ordered Sc₀.₅Ga₀.₅N in R3̄m | GGA-PBEsol (remark: doubtful: it includes the strain energy of another functional's geometry) | heat of formation: -1.10 eV atom⁻¹
Nb3WO8 in Cmmm | GGA-PBEsol | heat of formation: -2.44 eV atom⁻¹
TiVO4 in Pc | DFT-LDA (remark: doubtful: it includes the strain energy of another functional's geometry) | heat of formation: -3.03 eV atom⁻¹
MoWSe4 in P-3m1 | r²SCAN+D3(BJ) | heat of formation: -0.68 eV atom⁻¹
MnNiAg₂ in P4/mmm | GGA-PBE | heat of formation: 0.26 eV atom⁻¹
Nb₄VN₅ in P6̄m2 | DFT-LDA | heat of formation: -1.54 eV atom⁻¹
Be3MgS2Te2 in R3m | vdW-DF-cx | heat of formation: -0.73 eV atom⁻¹
Hf₃CN₂ in Cmmm | r²SCAN+rVV10 (remark: doubtful: it includes the strain energy of another functional's geometry) | heat of formation: -1.84 eV atom⁻¹